First-principles data

Compound & Space group & Method & Incompressibility [GPa] \\
\hline
BaPdAl & No. 129 & r2SCAN+rVV10 & 19 \\